crystal  space group  system  experiment  method  remark  result
PbBeF<sub>6</sub>  P2<sub>1</sub>/c, monoclinic  -  -  DFT (r2SCAN)  -  energy of formation -2.53 eV/atom
YCoO<sub>3</sub>  P2<sub>1</sub>/m, monoclinic  element: O, temperature: 1200, vacancies: 2  -  PET-MAD, by classical dynamics  -  log10 of O's ionic conductivity (or its upper limit) at 1200 K with 2% of its sites empty, in dynamics under a universal potential -0.81 S/cm; activation energy of O's diffusion with 2% of its sites empty, in dynamics under a universal potential 0.54 eV
ordered Ta<sub>0.5</sub>Nb<sub>0.5</sub>  P4/mmm, tetragonal  -  -  DFT (PBE)  -  calculated band gap 0.00 eV
LaN  P3<sub>1</sub>21, trigonal  -  -  DFT (r2SCAN)  -  net moment 0.00 μB/atom
YPt<sub>2</sub>Si  Pnma, orthorhombic  -  -  DFT (r2SCAN)  -  density 12.07 g/cm³; energy above competing phases -3 meV/atom; cohesive energy 6.28 eV/atom; states at Fermi level 0.37 per eV per atom
K3OBr  Pm-3m  -  -  DFT (r2SCAN)  -  energy of formation -1.50 eV/atom
Si: the Si(001) surface with 1 Br, 1 P and 1 Si added, structure 67123c  -  -  -  DFT (r2SCAN)  -  energy from the start -1.48 eV
NdNiC2  Amm2  -  -  DFT (r2SCAN)  -  density 7.13 g/cm³; states at Fermi level 0.39 per eV per atom
Zn<sub>2</sub>ScO<sub>2</sub>N  P-3m1, trigonal  -  -  DD-r²SCANH with spin-orbit coupling  -  calculated band gap 2.43 eV
HfPdGe  Pnma  (210) surface  -  PET-MAD, on a structure that it relaxed and DFT didn't  -  adsorption energy of H by a learned potential, which relaxed the structure -0.48 eV; adsorption energy of CO by a learned potential, which relaxed the structure -1.65 eV; adsorption energy of H less that of CO by a learned potential, which relaxed the structure 1.17 eV
LaScPt  I4/mmm, tetragonal  -  -  BEEF-vdW  -  density 8.29 g/cm³; states at Fermi level 1.06 per eV per atom
GaIn<sub>3</sub>As<sub>3</sub>Sb subjected to a strain of −2%  -  -  -  VASP (HSE06, coarse mesh)  -  radiative coefficient B 0.396 10⁻¹⁰ cm³/s; log10 of the direct hole Auger coefficient Cp -26.05 cm⁶/s; height of the lowest X or L valley 0.477 eV
Ba<sub>2</sub>Pd<sub>2</sub>P<sub>2</sub>H (001) surface  P2<sub>1</sub>, monoclinic  -  -  DFT (r2SCAN)  -  surface energy 0.64 J/m2
Li<sub>12</sub>MgTa<sub>4</sub>O<sub>17</sub>  I4/m, tetragonal  -  -  r²SCAN+rVV10  -  density 6.03 g/cm³; energy above competing phases 47 meV/atom; cohesive energy 5.75 eV/atom
RbPb2Cl5  I4/mcm  -  RbPb2Cl5 (monoclinic, P21/c): density = 5.041 g/cm³  r²SCAN+rVV10  -  density 5.06 g/cm³; energy above competing phases 6 meV/atom; cohesive energy 3.39 eV/atom
copper containing trace thallium at 250 °C under an applied −1.5 GPa  -  -  -  DFT (PBEsol)  positive pressure is hydrostatic tension  solute-vacancy binding energy 0.418 eV; exchange barrier 0.299 eV; solute's relaxation volume 11.5 Å³